Computed values

1. conversion of adsorbed (CH₃)₃CNH₂ to adsorbed CH₃C(CH₂)(CH₃)NH₂ plus adsorbed hydrogen on Ru(0001) covered beforehand by 0.6 p-cymene per nm², 1.59 nm² cell, cymene: p-cymene: RPBE//rev-vdW-DF2 (remark: any barrier to entering the layer is left out) saddle-point energy with respect to the gaseous reactant 0.79 eV
2. CH₃CH₂I* dissociation to CH₃CHI* + H* on C₆H₆/Mo(110) with 1.7 C₆H₆ species/nm², cell cross-section 1.75 nm^2: rev-vdW-DF2 (remark: this method missed its lab check on clean surfaces' barriers; any barrier to entering the layer is left out; only an estimate, as no saddle converged; a reactant or product has no intact minimum; further bonds break past the saddle) saddle-point energy with respect to the gaseous reactant -1.10 eV